Simulation summary

Calculations on an O atom (bonded to 1 In and 2 Zn; 2.94 Å from the defect) at interstitial H (charge -1; as H on metal; nearest metals Zn at 1.7 Å, In at 1.9 Å, In at 3.4 Å, Zn at 3.5 Å and Ga at 3.5 Å) in amorphous InGaZnO4 with a low mass density of 4.75 g cm⁻³ with r²SCAN (remark: such values missed their lab check; a learned potential made the glass; usually not the lowest form at this charge; includes a lasting rearrangement of the glass) yield a ¹⁷O quadrupole coupling constant (C_Q) of 5.13 MHz and an electric-field-gradient (EFG) asymmetry η of 0.67.